- Sr3Ta2O8 [C2/c], (111) surface: r2SCAN surface energy σ 0.66 J/m^2
- Ca3Rh2Bi3 [Cmcm]: a search for other structures (r²SCAN+rVV10, from learned potentials' guesses) energy of the lowest-lying other polymorph found by crystal structure prediction with respect to the given structure -8 meV atom⁻¹
- Ag2CdSiTe4 [I-42m]: AMSET without the carriers' screening of phonons (r²SCAN's bands fitted to HSE06's, with spin-orbit coupling) p-type carrier mobility at 600 K computed with AMSET 41 cm²/(V s), p-type PF_max (AMSET, 600 K) 14.7 μW/(cm K²), Seebeck coefficient calculated with AMSET at 600 K and a hole concentration of 10¹⁹ cm⁻³ 349 uV/K, ZT_max (p-type, T = 600 K, κph assumed) 0.56, AMSET-calculated p-type mobility at 600 K along the axis with the second-highest mobility 42 cm²/(V s), polar optical phonon scattering rate of holes in the pure crystal at 600 K 68.8 per ps
- BaMn3O6 [C2/m]: r2SCAN compression modulus 140 GPa
- Sn₃Se₃S [P2₁/m, no. 11]: HSE06 calculated smallest direct band-gap energy Eg,dir 1.45 eV
- Sr9Cu2Zn4O14 [C2/m]: r²SCAN, of the electrons alone, at long wavelengths birefringence magnitude 0.056, refractive index n 1.981
- gadolinium gallium chloride GdGaCl [R3̄m, no. 166], temperature: 300: r²SCAN+rVV10 (remark: without scattering by electrons or spins; metallic, and in good metals electrons carry most of the heat; the lattice part leaves out scattering by electrons, so may be too high) lattice thermal conductivity along the most conductive direction at 300 K (BTE, r2SCAN) 8.58 W m⁻¹ K⁻¹, mean κ_lat at 300 K with no phonon–isotope scattering (r2SCAN phonon BTE) 6.16 W m⁻¹ K⁻¹, r2SCAN phonon thermal conductivity in the a direction at 300 K from Boltzmann transport theory 8.58 W m⁻¹ K⁻¹, κL along b at 300 K (r2SCAN, phonon BTE) 8.58 W m⁻¹ K⁻¹, lattice thermal conductivity along the c axis at 300 K (BTE, r2SCAN) 0.96 W m⁻¹ K⁻¹
- BaCd4Ge2 [Cmmm]: isotropic Eliashberg theory in r²SCAN superconducting Tc within the isotropic approximation to Eliashberg theory 0.2 K